compound; case; functional; remark; result
HO2⁻ binding to [Zn(HO2)(H2O)5]⁺ in water to give [Zn(HO2)2(H2O)3] with release of 2 H2O; ligand, in any protonation state: peroxide; ωB97M-V/C-PCM//B3LYP-D4 with no outer waters; the same calculation in ωB97M-V/SMD missed its lab check; log10 of the binding constant at 25 °C 14.6
[In(H2O)6]³⁺(aq) + C3H4N2(aq) ⇌ [In(C3H4N2)(H2O)5]³⁺(aq) + H2O; ligand, in any protonation state: pyrazole; ωB97M-V/C-PCM//B3LYP-D4 with no outer waters; "the same calculation in ωB97M-V/SMD missed its lab check; a structure keeps a stray imaginary mode"; log10 of the binding constant at 25 °C 5.9
aqueous-phase ligand exchange [Mg(H2O)6]²⁺ + C6H5O7³⁻ → [Mg(C6H5O7)(H2O)3]⁻ + 3 H2O; ligand, in any protonation state: citrate; ωB97M-V/C-PCM//B3LYP-D4 with no outer waters; the same calculation in ωB97M-V/SMD missed its lab check; log10 of the binding constant at 25 °C 25.7
formation of [Au(C3H4N2)(H2O)]⁺ from [Au(H2O)2]⁺ and C3H4N2 in aqueous solution with release of H2O; ligand, in any protonation state: imidazole; r2SCAN-D4/SMD//B3LYP-D4 with 12 explicit outer waters; "the same calculation in ωB97M-V/SMD missed its lab check; the method's mean absolute error on like measurements is 1.9 log units"; log10 of the binding constant at 25 °C 8.7
aqueous equilibrium [Cu(HO2)2(H2O)3] + HO2⁻ ⇌ [Cu(HO2)3(H2O)]⁻ + 2 H2O; ligand, in any protonation state: peroxide; ωB97M-V/SMD//B3LYP-D4 with no outer waters; "this method missed its lab check; the method's mean absolute error on like measurements is 8.1 log units"; "log10 of the binding constant at 25 °C 9.7; standard Gibbs energy of reaction at 25 °C -55.2 kJ/mol"
the aqueous equilibrium [Cu(NO3)(H2O)3] + NO3⁻ ⇌ [Cu(NO3)2(H2O)2]⁻ + H2O; ligand, in any protonation state: nitrate; ωB97M-V/SMD//B3LYP-D4 with 12 explicit outer waters plus a DLPNO-CCSD(T) correction found without them; "the same calculation in ωB97M-V/SMD missed its lab check; the method's mean absolute error on like measurements is 2.3 log units"; log10 of the binding constant at 25 °C 0.3
SO4²⁻ binding to [Y(H2O)8]³⁺ in water to give [Y(SO4)(H2O)7]⁺ with release of H2O; ligand, in any protonation state: sulfate; PBE0-D3(BJ)/SMD//B3LYP-D4 with 12 explicit outer waters; "the same calculation in ωB97M-V/SMD missed its lab check; the method's mean absolute error on like measurements is 2.2 log units"; log10 of the binding constant at 25 °C 7.9
reaction [Ga(H2O)6]³⁺ + C6H4O2²⁻ ⇌ [Ga(C6H4O2)(H2O)4]⁺ + 2 H2O in aqueous solution; ligand, in any protonation state: catecholate; ωB97M-V/SMD//B3LYP-D4 with no outer waters; "this method missed its lab check; the method's mean absolute error on like measurements is 8.1 log units"; "log10 of the binding constant at 25 °C 43.7; standard Gibbs energy of reaction at 25 °C -249.5 kJ/mol"
the aqueous equilibrium [In(H2O)6]³⁺ + C6H5O7³⁻ ⇌ [In(C6H5O7)(H2O)3] + 3 H2O; ligand, in any protonation state: citrate; ωB97M-V/C-PCM//B3LYP-D4 with no outer waters; the same calculation in ωB97M-V/SMD missed its lab check; log10 of the binding constant at 25 °C 48.9
the aqueous equilibrium [Fe(NO3)(H2O)5]²⁺ + NO3⁻ ⇌ [Fe(NO3)2(H2O)4]⁺ + H2O; ligand, in any protonation state: nitrate; PBE0-D3(BJ)/SMD//B3LYP-D4 with 12 explicit outer waters; "the same calculation in ωB97M-V/SMD missed its lab check; the method's mean absolute error on like measurements is 2.2 log units"; log10 of the binding constant at 25 °C -1.9
aqueous equilibrium [Fe(H2O)6]²⁺ + C2H4O7P2⁴⁻ ⇌ [Fe(C2H4O7P2)(H2O)4]²⁻ + 2 H2O; ligand, in any protonation state: 1-hydroxyethane-1,1-diphosphonate; LC-ωPBE-D3(BJ)/SMD//B3LYP-D4 with no outer waters; "the same calculation in ωB97M-V/SMD missed its lab check; the method's mean absolute error on like measurements is 8.8 log units"; log10 of the binding constant at 25 °C 29.5
[Bi(H2O)8]3+ + Cl- = [BiCl(H2O)7]2+ + H2O (aqueous); -; ωB97M-V/SMD//B3LYP-D4 with 12 explicit outer waters plus a DLPNO-CCSD(T) correction found without them; "the same calculation in ωB97M-V/SMD missed its lab check; the method's mean absolute error on like measurements is 2.3 log units"; log10 of the binding constant at 25 °C 3.3
[Mo(H2O)6]3+ + Cl- = [MoCl(H2O)5]2+ + H2O (aqueous); -; LC-ωPBE-D3(BJ)/SMD//B3LYP-D4 with no outer waters; "the same calculation in ωB97M-V/SMD missed its lab check; the method's mean absolute error on like measurements is 8.8 log units"; log10 of the binding constant at 25 °C 12.0
the aqueous equilibrium [Ni(H2O)6]²⁺ + S2O3²⁻ ⇌ [Ni(S2O3)(H2O)5] + H2O; ligand, in any protonation state: thiosulfate; r2SCAN-D4/SMD//B3LYP-D4 with 12 explicit outer waters; "the same calculation in ωB97M-V/SMD missed its lab check; the method's mean absolute error on like measurements is 1.9 log units"; log10 of the binding constant at 25 °C 6.6
solution-phase equilibrium C6H4NO2⁻ + [Zn(H2O)6]²⁺ ⇌ [Zn(C6H4NO2)(H2O)4]⁺ + 2 H2O (solvent: water); ligand, in any protonation state: picolinate; ωB97M-V/C-PCM//B3LYP-D4 with no outer waters; the same calculation in ωB97M-V/SMD missed its lab check; log10 of the binding constant at 25 °C 15.8
reaction [Bi(H2O)8]³⁺ + C2O4²⁻ ⇌ [Bi(C2O4)(H2O)6]⁺ + 2 H2O in aqueous solution; ligand, in any protonation state: oxalate; ωB97M-V/SMD//B3LYP-D4 with 12 explicit outer waters; "this method missed its lab check; the method's mean absolute error on like measurements is 1.8 log units"; "log10 of the binding constant at 25 °C 12.9; standard Gibbs energy of reaction at 25 °C -73.6 kJ/mol"
the aqueous equilibrium [Ni(H2O)6]²⁺ + C3H4N2 ⇌ [Ni(C3H4N2)(H2O)5]²⁺ + H2O; ligand, in any protonation state: pyrazole; PBE0-D3(BJ)/SMD//B3LYP-D4 with no outer waters; "the same calculation in ωB97M-V/SMD missed its lab check; the method's mean absolute error on like measurements is 8.8 log units"; log10 of the binding constant at 25 °C 4.0
[Ru(H2O)6]³⁺ + NCS⁻ ⇌ [Ru(NCS)(H2O)5]²⁺ + H2O in water; ligand, in any protonation state: thiocyanate; LC-ωPBE-D3(BJ)/SMD//B3LYP-D4 with no outer waters; "the same calculation in ωB97M-V/SMD missed its lab check; the method's mean absolute error on like measurements is 8.8 log units"; log10 of the binding constant at 25 °C 13.9
[Y(H2O)8]3+ + F- = [YF(H2O)7]2+ + H2O (aqueous); -; r2SCAN-D4/SMD//B3LYP-D4 with 12 explicit outer waters; "the same calculation in ωB97M-V/SMD missed its lab check; the method's mean absolute error on like measurements is 1.9 log units"; log10 of the binding constant at 25 °C 4.6
the aqueous equilibrium [GaF3(H2O)3] + F⁻ ⇌ [GaF4(H2O)2]⁻ + H2O; -; ωB97M-V/C-PCM//B3LYP-D4 with no outer waters; the same calculation in ωB97M-V/SMD missed its lab check; log10 of the binding constant at 25 °C 15.3
[Ga(H2O)6]³⁺(aq) + C6H5N3(aq) ⇌ [Ga(C6H5N3)(H2O)5]³⁺(aq) + H2O; ligand, in any protonation state: benzotriazole; r2SCAN-D4/SMD//B3LYP-D4 with 12 explicit outer waters; "the same calculation in ωB97M-V/SMD missed its lab check; the method's mean absolute error on like measurements is 1.9 log units"; log10 of the binding constant at 25 °C -1.9
aqueous equilibrium [AgCl2]⁻ + Cl⁻ + H2O ⇌ [AgCl3(H2O)]²⁻; -; ωB97M-V/SMD//B3LYP-D4 with 12 explicit outer waters; "this method missed its lab check; the method's mean absolute error on like measurements is 1.8 log units"; "log10 of the binding constant at 25 °C -1.9; standard Gibbs energy of reaction at 25 °C 10.9 kJ/mol"
solution-phase equilibrium C5H10NO2S⁻ + [Co(H2O)6]²⁺ ⇌ [Co(C5H10NO2S)(H2O)3]⁺ + 3 H2O (solvent: water); ligand, in any protonation state: L-methioninate; r2SCAN-D4/SMD//B3LYP-D4 with no outer waters; "the same calculation in ωB97M-V/SMD missed its lab check; the method's mean absolute error on like measurements is 8.8 log units"; log10 of the binding constant at 25 °C 17.1
[Y(H2O)8]3+ + Cl- = [YCl(H2O)7]2+ + H2O (aqueous); -; PBE0-D3(BJ)/SMD//B3LYP-D4 with 12 explicit outer waters; "the same calculation in ωB97M-V/SMD missed its lab check; the method's mean absolute error on like measurements is 2.2 log units; a species may have a lower form"; log10 of the binding constant at 25 °C -1.0